{"compound": "hydroxyl-covered wurtzite-type ZnO(0001) bearing 5.6 bridge-bonded OH groups per square nanometer", "system": "surface Zn atom (bonded to 3 O, and to N of the adsorbate; 1.3 Å below the adsorbate-free surface's top heavy atom) beside intact adsorbed trisilylamine, 0.92 nm⁻² coverage", "method": "HSE06 ΔSCF on r2SCAN+rVV10 geometries", "remark": "its lab check passed, but had no case like this; the slab has an unscreened polarization field; the slab's own field lowers the top's lines by roughly 0.2 eV against the substrate's; its calibration, in a metal, may not carry over; at best metastable, as a reacted form is lower; a bond of the surface opens", "Zn 2p3/2 binding energy (referenced to the vacuum level of the adsorbate-free surface, calibrated to one measured line) [eV]": 1024.52}